| compound | space group | case | functional | remark | result |
|---|---|---|---|---|---|
| 4H-carborundum | P6<sub>3</sub>mc | magnesium–boron defect pair (Mg<sub>Si</sub>–B<sub>C</sub>), 4H polytype, charge 0, spin 1/2, on the hexagonal site of Si and the quasi-cubic site of C, about C1 symmetry, nucleus: Si with 4 C at 1.86 to 1.88 Å, 1.86 Å from the atom with the most spin | PBEsol on HSE06 geometries | this charge is never the stable one | Voronoi spin population of the atom 0.005 electrons |
| monoclinic gallium sesquioxide | - | titanium–germanium defect pair (Ti<sub>Ga</sub>–Ge<sub>Ga</sub>), charge +1, spin 1/2, on the Ga site with 4 O at a mean 1.84 Å and the Ga site with 6 O at a mean 2.00 Å, about C1 symmetry, nucleus: Ga with 4 O at 1.83 to 1.87 Å, 3.43 Å from the atom with the most spin | PBEsol on HSE06 geometries | - | nuclear quadrupole coupling constant (NQCC) of gallium-69 15.3 MHz; Voronoi spin population of the atom 0.001 electrons |
| silicon carbodiimide nitride | Aea2 | chromium in an interstitial position (Cr<sub>i</sub>) | HSE06 | - | nearest-neighbour Cr–N distance, charge state +2 2.10 angstrom; nearest-neighbour Cr–N distance, charge state +1 2.22 angstrom; nearest-neighbour Cr–C distance, charge state 0 1.99 angstrom; nearest-neighbour Cr–C distance, charge state -1 2.02 angstrom; nearest-neighbour Cr–C distance, charge state -2 1.94 angstrom; nearest-neighbour Cr–C distance, charge state -4 1.95 angstrom |
| bare monoclinic HfO2(001) | - | surface O atom (bonded to Hf, and to C of the adsorbate; 0.7 Å above the adsorbate-free surface's top heavy atom) beside reacted hexafluoroacetylacetone (enol) (split into C5HF6O2 (on Hf and O) and H (on O)), coverage 0.95 per nm² | PBEsol ΔSCF on r2SCAN+rVV10 geometries | its lab check passed, but had no case like this; the surface is metastable, as it has a lower form; other products may be lower | O 1s core-level binding energy (CLBE, from the surface's pre-adsorption vacuum level, aligned to one measured peak) 536.83 eV; O 1s BE shift from the substrate signal 0.64 eV |